DFT results

Q: What does transition-state theory on PBEsol with r2SCAN+rVV10's prefactor give for a single Zn adatom at a B step (with a triangular microfacet) of Au(111) (remark: the same calculation in r2SCAN+rVV10 missed its lab check on barriers)?
A: The hop frequency per pathway along the bottom of the step at 25 °C is 5e+09 s⁻¹, the hop frequency per pathway along the bottom of the step at 100 °C is 1.6e+10 s⁻¹ and the hop frequency per pathway along the bottom of the step at 250 °C is 6.4e+10 s⁻¹.

Task: estimate the transition-state theory on r2SCAN+rVV10 result for one adsorbed silver atom at a step with a triangular microfacet (B type) on the (0001) surface of rhenium (remark: this method missed its lab check on barriers).
Answer: hop frequency per pathway along the bottom of the step at 25 °C 500000 s⁻¹, hop frequency per pathway along the bottom of the step at 100 °C 9.7e+06 s⁻¹, hop frequency per pathway along the bottom of the step at 250 °C 2.9e+08 s⁻¹ and hop frequency per pathway along the bottom of the step at 400 °C 1.9e+09 s⁻¹

Q: What does transition-state theory on r2SCAN+rVV10 give for a lone Ta adatom at a step of Cu(100) whose edge runs along a close-packed row (remark: this method missed its lab check on barriers; the adatom is metastable, as it's lower once it enters or rearranges the surface; functionals disagree on its spin)?
A: The hop frequency per pathway along the bottom of the step at 25 °C is 650000 s⁻¹, the hop frequency per pathway along the bottom of the step at 100 °C is 1.3e+07 s⁻¹, the hop frequency per pathway along the bottom of the step at 250 °C is 4.1e+08 s⁻¹ and the hop frequency per pathway along the bottom of the step at 400 °C is 2.8e+09 s⁻¹.

Q: What does transition-state theory on PBEsol with r2SCAN+rVV10's prefactor give for the Co monomer at an A step (square microfacet) on Os(0001) (remark: the same calculation in r2SCAN+rVV10 missed its lab check on barriers)?
A: The hop frequency per pathway along the bottom of the step at 25 °C is 2.1e-07 s⁻¹, the hop frequency per pathway along the bottom of the step at 100 °C is 0.0017 s⁻¹, the hop frequency per pathway along the bottom of the step at 250 °C is 52 s⁻¹ and the hop frequency per pathway along the bottom of the step at 400 °C is 16000 s⁻¹.

Task: estimate the transition-state theory on RPBE with PBEsol's prefactor result for one adsorbed platinum atom at a step with a triangular microfacet (B type) on the (0001) surface of titanium (remark: the same calculation in r2SCAN+rVV10 missed its lab check on barriers).
Answer: hop frequency per pathway along the bottom of the step at 25 °C 3e+09 s⁻¹, hop frequency per pathway along the bottom of the step at 100 °C 1.1e+10 s⁻¹ and hop frequency per pathway along the bottom of the step at 250 °C 4.4e+10 s⁻¹

Task: estimate the transition-state theory on RPBE with PBEsol's prefactor result for the Sb monomer at an A step (square microfacet) on Ru(0001) (remark: the same calculation in r2SCAN+rVV10 missed its lab check on barriers).
Answer: hop frequency per pathway along the bottom of the step at 25 °C 1800 s⁻¹, hop frequency per pathway along the bottom of the step at 100 °C 130000 s⁻¹, hop frequency per pathway along the bottom of the step at 250 °C 1.7e+07 s⁻¹ and hop frequency per pathway along the bottom of the step at 400 °C 2.6e+08 s⁻¹

Task: estimate the transition-state theory on r2SCAN+rVV10 result for a single Al adatom at an A-type step on Al(111) with In in every other edge site (remark: this method missed its lab check on barriers; the adatom is metastable, as it's lower once it enters or rearranges the surface; the added element's arrangement is assumed).
Answer: hop frequency per pathway along the bottom of the step at 25 °C 7.7e+06 s⁻¹, hop frequency per pathway along the bottom of the step at 100 °C 1.1e+08 s⁻¹, hop frequency per pathway along the bottom of the step at 250 °C 2.4e+09 s⁻¹ and hop frequency per pathway along the bottom of the step at 400 °C 1.3e+10 s⁻¹

Task: estimate the transition-state theory on r2SCAN+rVV10 with PBEsol's prefactor result for a lone Zr adatom at a step of V(110) whose edge runs along a close-packed row (remark: this method missed its lab check on barriers; the search for paths was incomplete; the program warned about an electronic state).
Answer: hop frequency per pathway along the bottom of the step at 25 °C 640000 s⁻¹, hop frequency per pathway along the bottom of the step at 100 °C 1.3e+07 s⁻¹, hop frequency per pathway along the bottom of the step at 250 °C 4.1e+08 s⁻¹ and hop frequency per pathway along the bottom of the step at 400 °C 2.7e+09 s⁻¹